Simulation summary

Formula & Space group & System & Functional & Remark & Result \\
\hline
Ta4N3 & I4/mmm, No. 139 & fluorine interstitial, under 1 bar each of HF and H2, if no compound forms & DFT-r2SCAN & not checked against measurements & common logarithm of the equilibrium F-to-host atom ratio in solid solution at 100 °C -42.6; common logarithm of the equilibrium F-to-host atom ratio in solid solution at 400 °C -25.6; common logarithm of the equilibrium F-to-host atom ratio in solid solution at 800 °C -17.6 \\
H-passivated Si(100)-2×1 surface made up of H–Si–Si–H dimers & - & band of the Si-H stretch of SiH bonded to three Si (4 modes per cell) at the reacting site after the step Si-H* + Ru(EtCp)(dmpd) → Si-Ru(EtCp)* + Hdmpd (dmpd = 2,4-dimethylpentadienyl), 1.2 nm² cell & r2SCAN+rVV10 & the product may have lower forms & harmonic vibrational frequency of the band's lowest mode 2128 cm-1; upper end of the band's harmonic frequency range 2138 cm-1; harmonic vibrational frequency for an electric field normal to the surface 2138 cm-1; harmonic IR band position for light polarized parallel to the surface 2129 cm-1 \\
GaAl3P4 & P-43m & interstitial W, an ordered alloy & DFT-HSE06 & a lower state may be missing; this method missed its lab check on levels & 0–0 transition energy for hole capture starting from charge state 0 1.29 eV; reorganisation energy λ for hole capture by a centre of charge 0 0.15 eV; average vibrational quantum for hole capture by a center of charge 0 45 meV; lower bound on the Huang–Rhys factor S for hole capture in charge state 0 3.3; crossing-point barrier for nonradiative multiphonon hole capture by the center in charge state 0 2.20 eV; vertical emission energy for radiative hole capture by the 0 state 1.14 eV \\
titanium mononitride & Fm-3m, No. 225 & suspended (100)-oriented film, 1.06 nm in thickness,, 5 atomic layers, with 5.6 N atoms/nm² adsorbed in an ordered layer on the top face & PBEsol on rescaled r2SCAN geometries & - & DOS at EF per conductor atom 0.380 states/(eV atom) \\
Al2O3/4H-SiC(0001) stack & - & O atom (bonded to 3 Al at 1.77 to 1.86 Å; 3.1 Å from the defect's centre; 3.0 Å into the amorphous Al2O3 from the interface at the Si face (0001) of 4H-SiC) at an O vacancy (charge +2; 2.9 Å into the amorphous Al2O3 from the interface at the Si face (0001) of 4H-SiC) in a stack & r2SCAN ΔSCF on HSE06 geometries & atoms' shifts narrowly missed their lab check; one small model of the interface; includes a wider rearrangement of the stack; atoms move off their sites & O 1s core-level shift relative to the same atom in the defect-free structure 2.01 eV \\
zircon-type hafnium orthosilicate & - & hydrogen interstitial neighboring lanthanum on the hafnium site, charge +1, spin 1/2, about C1 symmetry, nucleus: Hf with 8 O at 2.03 to 2.30 Å, 2.08 Å from the atom with the most spin & DD-PBE0 on HSE06 geometries & the defect's images may have set the spin's place; the isotropic part lacks core polarization & A_iso(¹⁷⁷Hf) -18.2 MHz; dipolar ¹⁷⁷Hf hyperfine coupling constant T (A∥ = a_iso + 2T) -0.62 MHz \\
C on O's site with added H near the interface of amorphous SiO2 on β-Ga2O3(-201) & - & 3.2 Å into the β-Ga2O3 from interface 1 & DFT-HSE06 & one site in one model & net spin magnetic moment in charge state +1 0.00 Bohr magnetons \\
zircon (ZrSiO4) & - & manganese interstitial, in the lowest form on its migration path & DFT-HSE06 & not checked against measurements & relaxation volume for q = +3, EF at the VBM 11.7 Å³; defect relaxation volume in charge state +3 at EF = E_CBM 24.9 Å³ \\
gas-phase ion-pair formation e⁻ + Pt(OH)(dmap) → Pt(OH)⁻ + dmap⁺ (rearranged) + e⁻ & - & dmap: 1-dimethylamino-2-propoxo & B2GP-PLYP-D3(BJ)//ωB97X-D3(BJ) & not checked against measurements & thermodynamic energy threshold E_thr at 0 K 6.65 eV \\
gaseous TeF & - & name: tellurium monofluoride & binary-encounter-Bethe (BEB) theory on G0W0 levels//ωB97X-D3(BJ) & not checked against measurements & σ_ion (total, electron impact, 70 eV) 6.13 Å²; σ_ion (total, electron impact, 100 eV) 5.86 Å²; σ_ion (total, electron impact, 200 eV) 4.60 Å²; σ_ion (total, electron impact, 500 eV) 2.70 Å²; σ_ion (total, electron impact, 1000 eV) 1.64 Å² \\
splitting of surface-bound AlH(N(CH3)2) into surface-bound AlH and N(CH3)2 fragments on the Al-terminated (10-11) face of Ni2Al3 & - & - & rev-vdW-DF2 & - & Al-N bond length in the transition state (breaking bond) 2.92 Å; imaginary frequency of the transition state (magnitude, rigid slab) 146 cm-1; zero-point energy contribution to the forward activation barrier -0.05 eV \\
4H-silicon carbide & P63mc, No. 186 & hydrogen interstitial neighboring aluminum on the silicon site, on the quasi-cubic site of Si, net spin 1 μB at charge -1 and 0 μB at charge -2 & DD-r2SCAN & one charge is never the lowest (negative U); the pair isn't bound at some charges; such barriers missed their lab check, and real ones can be far lower & classical electron capture barrier at charge -1 from the configuration coordinate diagram 0.26 eV; Marcus-theory energy barrier to electron capture, initial charge -1 0.32 eV; Eb (Marcus), hole capture, q = -2 0.32 eV \\